When the reaction OH(surface) + HBr(g) → Br(surface) + H2O(g) on hydroxylated monoclinic ZrO₂ (1̄11) slab, 4.5 bridging OH per nm², 4.5 OH per nm² replaced by Br (1.33 nm² cell) is calculated with rev-vdW-DF2//r2SCAN+rVV10 (remark: not checked against measurements), the average reaction energy from zero to this coverage is -0.32 eV and the average reaction energy from 3.0 per nm² to this coverage is -0.02 eV.